First-principles data

Within r2SCAN meta-GGA, Sc2ZrCl4 in C2/m is found to have a formation energy of -1.89 eV per atom.
Within r2SCAN meta-GGA, Ni4PdPt in #123 is found to have a formation energy of -0.04 eV per atom.
PaPtGe in #186 was studied in r2SCAN meta-GGA, where its formation energy equals -0.93 eV per atom.
CoCr5O9 in P-1 was studied in r²SCANh, where its formation energy equals -2.32 eV per atom.